Computed values

- clean TiN(100), reaction [C4H9S]* + WOCl4 → Cl* + [C4H9S]WOCl3* at a full inhibitor layer of butanethiol (bound by BuSH → C4H9S* + ½ H2; 5.6 per nm²), less one molecule per cell,, 1.78 nm² cell, gas at 10 Pa: transition-state theory on optB88-vdW//r2SCAN+rVV10 (remark: not checked against measurements; from a constrained structure, not a true saddle; other bonds change too; the adsorbed precursor is ionized, so this holds only at about one per cell; the reference layer relaxed to a lower form; the top may be a constrained point on the way into the layer; with estimated vibrations) kB T² d ln k/dT for the reaction from the adsorbed state at 400 °C 0.62 eV, log10 of the forward rate constant from the adsorbed state (s⁻¹) at 400 °C 7.5, log10 of the forward rate per site in s⁻¹ at 400 °C, ignoring the reverse reaction 1.6
- wurtzite CoO(0001) with 5.7 bridging OH per nm² (a model of cobalt's native oxide), reaction [C4H9O3P]* + MoCl5 → Cl* + [C4H9O3P]MoCl4* at a full inhibitor layer of butylphosphonic acid (bound by BuPO3H2 → PC4H10O3* + H*; 2.8 per nm²), less one molecule per cell,, 1.40 nm² cell: optB88-vdW//r2SCAN+rVV10 (remark: not checked against measurements; an electron may have moved between the precursor and the surface; in the adsorbed product the ligand only bridges to the surface; the reference layer relaxed to a lower form; this method nearly closes the oxide's gap) ΔEr for forming the adsorbed products from the non-interacting reactants -2.10 eV